Compound  Case  Method  Remark  ⁷¹Ga NMR quadrupolar coupling parameter C_Q [MHz]
a-InGaZnO₄ (cooling rate 270 K/ps)  Ga atom (bonded to 4 O at 1.83 to 1.88 Å), pristine structure from quench run 3  r²SCAN with semicore states  such values missed their lab check; a learned potential made the glass  15.4